First-principles data

Calculations on TaPd2Zn (P4/mmm) with GGA-PBEsol (remark: doubtful) yield a Fermi velocity averaged over the Fermi surface of 5.582 10⁵ m/s.

Calculations on hexagonal ScInS2 (P63/mmc) (-4.5% biaxial (0001) strain at constant perpendicular cell length) with PET-OMAD-S (machine-learned potential) (remark: without LO-TO splitting) yield an ω_max(Γ) of 383 1/cm.

Calculations on orthorhombic Ga3AlP2Sb2 (Cmm2) (+1.5% uniaxial deformation along [001]) with r2SCAN+rVV10 yield a calculated minimum direct band gap of 0.570 eV.

Calculations on tetragonal SnP (I4mm) with r²SCAN yield a Debye temperature from elastic constants of 323.6 K.

With r2SCAN+SOC, we obtain for trigonal Na3In3SeS5 (P31m) (under 0.5 GPa pressure) a calculated E_gap of 2.4 eV.

Calculations on rhombohedral H6O2ICl (R3m) with DFT-LDA (remark: doubtful: it relaxed to a cell whose proportions differ from the given one's by over 8%) yield a calculated E_gap of 7.6 eV.

Calculations on monoclinic BaSr3CaO5 (Cm) with HSEsol+SOC (remark: doubtful: the cell and its end members may not have kept one structure) yield a mixing energy relative to Sr4CaO5 and Ba4CaO5 in the I4/m structure of 18.78 meV atom⁻¹.

Calculations on Cu2Au7 (P-31m) with EAM (force field) yield a stiffness matrix element C44 of 30.51 GPa, a highest Γ-point phonon frequency of the simulation cell of 162.7 1/cm, an isotropic Poisson ratio (VRH) of 0.402, a v_L (polycrystal) of 3.451 km s⁻¹, an isotropic aggregate V_S of 1.395 km s⁻¹ and a Debye temperature from elastic constants of 186.9 K.

Calculations on chalcopyrite ZnSiN2 (under biaxial strain of -2% in the (110) plane) with r²SCAN yield a lattice parameter a of 4.426 Å, a lattice parameter c of 8.133 Å, a crystal density of 5.067 g cm⁻³, a mean distance to the closest neighbouring atom of 1.798 Å, a d_min(Si–first shell) of 1.729 Å and a first-shell Si bond distance (max.) of 1.737 Å.

Calculations on cubic perovskite BaNbO3 (Pm-3m) (at 10 GPa) with GGA-PBEsol yield an isotropic Poisson ratio (VRH) of 0.297, a v_L (polycrystal) of 7.267 km s⁻¹, an isotropic aggregate V_S of 3.908 km s⁻¹ and a Debye temperature from elastic constants of 553.4 K.

With GGA-PBEsol, we obtain for orthorhombic HfZrTi2Ta4Ge4 (Amm2) an electronic DOS in a window of about ±0.4 eV centered on the Fermi energy of 0.556 states/eV per atom.

Calculations on tetragonal Li3VO4 (I-42m) with HSE yield a formation energy from the elements of -2.4 eV per atom.

Calculations on monoclinic BaPbMgO2Br2 (Cm) with SevenNet-l3i5 (machine-learned potential) yield a bulk modulus of 29 GPa.

With GGA-PBEsol, we obtain for monoclinic Ca4PAsI2 (P2/m) a formation energy from the elements of -1.5 eV per atom.

Calculations on rhombohedral MgCd3S4 (R3m) with HSE yield a calculated minimum direct band gap of 2.451 eV.

With GGA-PBEsol, we obtain for Ti4RhAu3 (I4/mmm) a stiffness matrix element C33 of 279.7 GPa, a stiffness matrix element C44 of 105.1 GPa, an isotropic Poisson ratio (VRH) of 0.324, a v_L (polycrystal) of 4.810 km s⁻¹, an isotropic aggregate V_S of 2.455 km s⁻¹ and a Debye temperature from elastic constants of 327.4 K.

With r²SCAN, we obtain for WMo2O8 (P-3m1) (+3% biaxial strain in the (0001) plane) an electronic DOS in a window of about ±0.4 eV centered on the Fermi energy of 0.307 states/eV per atom.

Calculations on ZnSc2InN (P4/mmm) (on the lattice of MgSc2InN) with N12 yield an electronic DOS in a window of about ±0.2 eV centered on the Fermi energy of 0.370 states/eV per atom.

With HSE, we obtain for trigonal ZrPd2O6 (P-31m) (+1% uniaxial deformation along [1-100]) a calculated E_gap of 2.7 eV.

Calculations on rhombohedral Pb5Se3Te2 (R3m) with MACE-MPA-0 (machine-learned potential) yield an average volume per atom of 42 Å3/atom.

Calculations on monoclinic Mg2CdHgSe4 (Pm) with GGA-PBEsol (remark: doubtful) yield an average ε_∞ of 6.530 and an orientationally averaged refractive index in the long-wavelength limit of 2.555.

Calculations on hexagonal BN (P-6m2) with DFT-LDA yield a minimum optical phonon frequency ω_min at the Γ point (imaginary modes negative) of 55.50 1/cm.

With r²SCAN, we obtain for trigonal Ba2Au (P-3m1) (applied [11-20]–[0001] shear of +3%) (remark: without LO-TO splitting) an ω_max(Γ) of 85 1/cm.

Calculations on Cs2K2BeBi2 (R3m) with GGA-PBEsol yield an average volume per atom of 46 Å3/atom.